Computed values

Ti2FeRuAl4 in P-4m2 by SCAN (remark: doubtful: it includes the strain energy of another functional's geometry) -> energy of mixing from TiRuAl2 and TiFeAl2 in the F-43m structure 1.140 meV/atom